[HSE06-D3(BJ)//r2SCAN+rVV10] Si(100)-(2×1), with one F on each dimer atom, etch step (*Si)2(*SiF)CF + HF(g) → (*Si)2CHF + *SiF2 (HF breaking the C-Si dimer bond; C in place of the reacting Si atom), 1.18 nm² cell (remark: its k-points omit Γ, so the gap may be too wide): calculated E_g of the thin slab before reaction, surface states included = 1.84 eV, HOMO level of the slab before the etch step (E_vac = 0) = -7.14 eV, LUMO level of the slab before the etch step (E_vac = 0) = -5.30 eV, calculated E_LUMO − E_HOMO of the reacted thin slab (surface states counted, any gas product removed) = 1.93 eV, vacuum-aligned highest occupied level of the product slab, free of gaseous products = -7.03 eV, lowest unoccupied eigenvalue of the reacted slab, referenced to the vacuum level, with no gas-phase products present = -5.10 eV
[HSE06-D3(BJ)//r2SCAN+rVV10] a-SiO2 (1.4 free OH nm⁻²), etch step (*O)3Si(OH) + HF(g) + HF(g) → (*O)2SiF(OH) + *OH + HF(g) (HF breaking the Si-O back bond, with a second HF as the proton's relay), at the Si that starts bonded to O at 1.62, O at 1.64, O at 1.64 and O at 1.66 Å, whose 1.66 Å bond breaks, 1.45 nm² cell (remark: one patch of a glass that a learned potential made; one site of one small amorphous model; the surface is metastable, as it has a lower form): calculated E_g of the thin slab before reaction, surface states included = 6.90 eV, HOMO level of the slab before the etch step (E_vac = 0) = -8.95 eV, LUMO level of the slab before the etch step (E_vac = 0) = -2.05 eV